Computed values

Formula & Symmetry & Case & Theory & Remark & Result & expt. \\
\hline
Ge5SSe2Te2 & R3m & (11-20) surface, 8.0 Å film & WC & - & IP 4.81 eV & - \\
eta-AuSn$_4$ & No. 68 & (001) face, film thickness 6.5 Å & optB88-vdW & - & workfunction 4.11 eV & - \\
Si4C & Cm & neutral Si vacancy (site 1 of 8), 30-atom cell, Si-rich & DFT (r2SCAN) & doubtful: it includes the strain energy of another functional's geometry & E$_{form}$ 0.76 eV & - \\
Pb6S5Se & C2/m & - & DFT (PBEsol) & - & shortest interatomic distance 2.912 Å & - \\
Ca$_4$BiAs & No. 107 & Ni$_\text{As}$ defect, 1 of 5 replaced & DFT-LDA & doubtful & total spin moment m$_s$ of the cell 0.000 Bohr magnetons; largest single-site spin moment (m$_{max}$) 0.000 Bohr magnetons & - \\
TiIrSi$_2$ & No. 11 & (001) face, film thickness 12.0 Å & DFT (r2SCAN) & - & surface formation energy 1.88 J m-2 & - \\
HfNiSi2 & Pmn21 & (100) surface, 7.7 Å film & DFT (PBEsol) & - & surface formation energy 1.60 J m-2 & - \\
In$_5$GaAl$_4$Sb$_{10}$ & No. 6 & - & PET-OMAD-S (machine-learned potential) & - & mean atomic volume 31.7 Å³/atom & - \\
Ta$_2$ZnS$_4$ & No. 164 & sheet, 1L & PBE+D3(BJ) & - & cleaving energy 0.57 J m-2 & - \\
CoRhAl$_2$ & No. 123 & - & optB88-vdW & - & calculated band gap 0.00 eV & - \\
GaAl$_2$As$_3$ & No. 156 & - & DFT (PBEsol) & - & mean atomic volume 23.0 Å³/atom & - \\
cotunnite-type CaH$_2$ & No. 62 & (010) face, film thickness 7.1 Å & hybrid DFT (HSE06) & - & IP 4.99 eV & - \\
Sc2AlInN4 & Cm & - & DFT (PBE) & doubtful: it includes the strain energy of another functional's geometry & enthalpy of mixing ΔH$_{mix}$ from the C2/m end members ScInN$_2$ and ScAlN$_2$ 31.70 meV atom⁻¹ & - \\
rhombohedral Bi & - & (11$\bar{2}$0) face, film thickness 9.2 Å & DFT-LDA & - & workfunction 4.37 eV & Bi (R-3m): work function 4.4 eV (average over several experimental determinations) \\
Pb$_3$SnS$_4$ & No. 123 & - & DFT (PBE) & - & cell length a 4.218 Å; c lattice constant 11.97 Å; crystal density 6.770 g/cm3; avg. NN distance r$_{NN}$ 2.964 Å; avg. distance from S to its 6 NNs 2.986 Å & - \\
Mo & No. 229 & Fe$_\text{Mo}$ defect, 1 of 32 replaced & DFT (PBEsol) & - & density of states N(E) averaged over approximately E$_F$ ± 0.4 eV 0.665 states/eV per atom; electron spin polarization in an energy window around E$_F$ 3.82 %; total spin moment m$_s$ of the cell 2.894 Bohr magnetons; largest single-site spin moment (m$_{max}$) 2.372 Bohr magnetons & - \\
CrNbO4 & I-4m2 & (100) surface, 5.8 Å film & hybrid DFT (HSE06) & - & magnetic moment 0.50 Bohr magnetons per atom & - \\
TiSi$_2$ & - & (001) film, thickness t ≈ 7 Å & DFT (r2SCAN) & - & density of states N(E) averaged over approximately E$_F$ ± 0.2 eV 0.419 states/eV per atom & - \\
AgPtCu & No. 156 & Au$_\text{Pt}$ defect, with 25% gold & DFT-LDA & - & density of states N(E) averaged over approximately E$_F$ ± 0.4 eV 0.400 states/eV per atom & - \\
TaPbPCl & No. 156 & - & PBE+D3(BJ) & - & E$_f$ -0.59 eV/atom & - \\
Si$_5$C & No. 44 & neutral C$_\text{i}$ defect, Si-rich environment, 30 atoms per supercell & DFT (PBEsol) & - & E$_{form}$ 1.31 eV & - \\
Cs$_3$P$_2$Cl$_9$ & No. 164 & - & DFT (r2SCAN) & - & E$_f$ -1.42 eV/atom & - \\
B2 CaTl & - & Hf$_\text{Ca}$ defect, with 12.5% hafnium & DFT (r2SCAN) & - & cell length a 3.816 Å; average distance from the dopant site to its 8 nearest neighbors 3.151 Å; relative change in mean atomic volume -3.242 % & - \\
BeCd$_4$Se$_2$Te$_3$ & No. 8 & (010) face, film thickness 8.6 Å & DFT (r2SCAN) & - & avg. NN distance r$_{NN}$ 2.534 Å; z$_{max}$ − z$_{min}$ of the slab's atomic positions 7.545 Å; shortest interatomic distance 2.138 Å & - \\